Calculated properties

With PBEsol, we obtain for Co4Mn2SiGe (P4/mmm, tetragonal) an electronic DOS in a window of about ±0.2 eV centered on the Fermi energy of 0.306 states/eV per atom, a spin polarization around the Fermi energy of 97.69 % and a largest atomic spin magnetic moment of 3.045 μ_B.
Calculations on Fe2Co5Ni2Si (iron cobalt nickel silicide) (P4/mmm, tetragonal) with LDA yield an electronic DOS in a window of about ±0.2 eV centered on the Fermi energy of 1.821 states/eV per atom.
Calculations on Al2CuRhFe2Ti2 (P-4m2, tetragonal) with r²SCAN (remark: doubtful) yield an electronic DOS in a window of about ±0.2 eV centered on the Fermi energy of 0.391 states/eV per atom.
Calculations on ZrIr2Au (P4/mmm) with WC yield an electronic DOS in a window of about ±0.2 eV centered on the Fermi energy of 0.750 states/eV per atom and a mean carrier speed at the Fermi energy of 3.448 10⁵ m/s.